Calculated properties

amorphous Ga-Zn mixed oxide with a molar Ga-to-Zn ratio of 5:1, O atom (bonded to 2 Ga and 1 Zn; 2.56 Å from the defect) at an O vacancy with one H 2.2 Å away (charge -1; as H on metal; the missing O was bonded to 2 Ga and 1 Zn; the metals nearest to the vacant site are Ga at 1.6 Å, Ga at 1.7 Å, Zn at 2.4 Å, Ga at 3.0 Å and Ga at 3.1 Å) / LAK on r2SCAN geometries (remark: such values missed their lab check; a learned potential made the glass; metals trap two of the electrons; the sign means little, as η is near 1) / quadrupole coupling C_Q of ¹⁷O: -3.88 MHz
a-InGaZnO (In:Ga:Zn = 2:1:2), O atom (neighbours Ga at 1.86 Å (which has 5 O), Zn at 1.89 Å (5 O), Zn at 1.90 Å (4 O); 3.94 Å from the defect) at an O vacancy (charge +2; the missing O was bonded to 3 In and 1 Zn; nearest metals Zn at 2.0 Å, In at 2.2 Å, In at 2.6 Å, Zn at 2.8 Å and In at 3.2 Å) / r2SCAN ΔSCF (remark: not checked against measurements; a learned potential made the glass; without the cell's charged background, about 0.2 eV higher per unit of positive charge) / core-level O 1s binding-energy shift (relative to its element's mean in the defect-free film): -0.36 eV
wurtzite GaN, boron replacing gallium paired with scandium replacing gallium (BGa–ScGa), charge +1, Cs symmetry, local vibrational mode: the 7th highest of 8, in a phonon gap / r²SCAN / share of the mode's kinetic energy (on an N 1.49 Å from the defect's B): 0.33 / share of the mode's kinetic energy (on the defect's B): 0.20 / share of the mode's kinetic energy (on an N 1.53 Å from the defect's B, the higher in share of 2 such): 0.13 / share of the mode's kinetic energy (on an N 1.53 Å from the defect's B, the lower in share of 2 such): 0.13
monolayer MoSe₂ with an adsorbed In_3 cluster, lowest flat-lying form / r2SCAN+rVV10 / shortest In-In distance within the cluster: 3.07 Å / shortest distance to a surface Se atom: 2.79 Å / net Bader charge on the cluster: 0.74 e / net Hirshfeld spin moment on the cluster: 0.6 μB / adhesion energy against the free cluster frozen in this shape (positive if bound): 1.79 eV
gaseous W(NtBu)2(NMe2), name: bis(tert-butylimido)(dimethylamido)tungsten / binary-encounter-Bethe (BEB) theory on G0W0 levels//ωB97X-D3(BJ) (remark: not checked against measurements) / total electron-impact ionization cross section at 50 eV: 41.3 Å² / total electron-impact ionization cross section at 70 eV: 43.3 Å² / total electron-impact ionization cross section at 100 eV: 41.9 Å² / total electron-impact ionization cross section at 200 eV: 32.9 Å² / total electron-impact ionization cross section at 500 eV: 19.2 Å² / total electron-impact ionization cross section at 1000 eV: 11.6 Å²
protolytic elimination of HF from Ti(NH₂)₂F₂ + NH₃ to form Ti(NH₂)₃F in the gas phase / ωB97X-D3(BJ) / reaction entropy at 298 K and 1 bar: -12.1 J/(mol K) / zero-point contribution to the reaction enthalpy: -5.3 kJ/mol
wurtzite-type Al₀.₆₇Sc₀.₃₃N(0001) capacitor with Ti-terminated TiN(111) electrodes at zero bias, 8 cation planes thick, ordered alloy with zigzag chains of the rarer cation, rock-salt TiN strained to fit the film, abrupt single-domain model, with Ru in place of the metal of the electrode's first plane at its top interface, polarized toward the top interface / TASK on r2SCAN+rVV10 geometries (remark: not checked against measurements; the electrode is strained by up to 5.6%) / shift of the top interface's electron barrier from the unmodified interface's: 0.04 eV
surface obtained from bare amorphous Al₂O₃ by removing 9.9 O per nm² and filling the vacated sites with S, 1.11 nm² cell / RPBE//r2SCAN+rVV10 (remark: a rebuilt layer, which a real surface needn't reach; one patch of a glass that a learned potential made; the slab may be too thin) / shift of the vacuum level from the unmodified surface (against the potential deep in the slab): 1.84 eV